DFT (r2SCAN) predicts that a Cu_Si substitutional defect at the Σ5 (310)[001] symmetric tilt GB in CoSi2 (fluorite) (segregation site: most open Si, boundary area per solute atom = 0.89 nm²) (remark: not checked against measurements) has a segregation energy from a substitutional site in bulk CoSi2 (negative if bound) of -1.27 eV.